Calculated properties

crystal & system & method & remark & harmonic normal-mode frequency [1/cm] \\
\hline
a-SiO$_2$ (4.1 OH/nm²) & band of the O-H stretch of OH bonded to Si (one mode per cell) at the reacting site before the step O-H* + O-Hf(OH)3* → (O)2Hf(OH)2* + H2O (earlier: HfCl4 binds at O-H and loses Cl as HCl, then H2O replaces the grafted group's Cl with OH, releasing HCl (three times)), 1.5 nm² per periodic cell & PBEsol & such values missed their lab check in r2SCAN+rVV10; one small patch, and a learned potential made the glass & 3732 \\
(0001) face of beta-Si$_3$N$_4$ carrying 6.0 NH$_2$ sites and 6.0 NH sites per nm² & band of the wag of NH2 bonded to Hf and Si (mixed with the twist of NH2 bonded to Hf and Si; the higher in wavenumber of 2 such; one mode per cell) at the reacting site before the step N-HfCl2(NH2)* + NH3 → N-HfCl(NH2)2* + HCl (earlier: HfCl4 binds at N-H and loses Cl as HCl, then NH3 replaces the grafted group's Cl with NH2, releasing HCl), 1.5 nm² per periodic cell & rev-vdW-DF2 & such values missed their lab check in r2SCAN+rVV10 & 996 \\
hydroxylated α-Al2O3(0001), with 15.3 bridging OH per nm² & band of the Al-O stretch of O bonded to two Al and Ru (mixed with the Ru-O stretch of O bonded to two Al and Ru; one mode per cell) at the reacting site after the step O-H* + RuCp2 → O-Ru(C5H5)* + CpH, 1.4 nm² cell & PBEsol & such values missed their lab check in r2SCAN+rVV10; the product may have lower forms & 746 \\
Si(100)-(2×1), with one NH2 and one H on each dimer, and every NH2 on the same side of the row & band of the symmetric N-H stretch of NH2 bonded to Hf and Si (one mode per cell) at the reacting site after the step N-H* + Hf(NEtMe)4 → N-Hf(NEtMe)3* + HNEtMe, 1.2 nm² cell & rev-vdW-DF2 & the product may have lower forms & 3283 \\